LDA predicts that the (11-20) surface of In2AlP2As (P3m1) (6.2 Å film) has an electron affinity (EA) of 4.82 eV. GGA-PBE gives a two-dimensional (2D) nanosheet of ordered PtS<sub>0.25</sub>Se<sub>1.75</sub> (remark: doubtful) an electron affinity (EA) of 4.30 eV. HSE predicts that the (110) surface of orthorhombic Cl1 F1 O1 Pb2 (Cmme) (10.6 Å thick film) has an electron affinity (EA) of 2.60 eV. HSE gives the (11-20) surface of trigonal ordered MgS<sub>0.5</sub>Se<sub>0.5</sub> (P3m1) (6.2 Å thick film) an electron affinity (EA) of 2.89 eV. GGA-PBE predicts that the (0001) surface of hexagonal trisodium phosphide (17.5 Å thick film) has an electron affinity (EA) of 2.21 eV. GGA-PBE gives the (0001) surface of A-type Lu2O3 (P-3m1) (5.8 Å film) an electron affinity (EA) of 3.01 eV. In experiments on Lu2O3 (Ia-3), the electron affinity is 2 eV. GGA-PBEsol predicts that the (11-20) surface of rhombohedral ordered PbS<sub>0.5</sub>Se<sub>0.5</sub> (R-3m) (4.2 Å thick film) has an electron affinity (EA) of 3.21 eV. LDA predicts that a two-dimensional (2D) nanosheet of bulk Janus 3R-MoSSe (thickness of 2 layers) (remark: doubtful) has an electron affinity (EA) of 5.11 eV. GGA-PBEsol predicts that a (001) film of Ba2SnO4 (about 13 Å thick, with Sr for the outermost Ba) has an electron affinity (EA) of 1.97 eV. GGA-PBE gives the (11-20) surface of indium mononitride (InN) (7.1 Å thick film) an electron affinity (EA) of 4.82 eV. In experiments on InN (P63mc), the electron affinity is 5.7 eV. GGA-PBEsol predicts that the (11-20) surface of 2H-Si<sub>0.5</sub>Ge<sub>0.5</sub> (9.8 Å film with H-terminated surfaces) has an electron affinity (EA) of 3.33 eV. GGA-PBEsol gives the (010) surface of monoclinic ordered Sc<sub>0.5</sub>In<sub>0.5</sub>N (C2/m) (6.5 Å thick film) an electron affinity (EA) of 3.82 eV.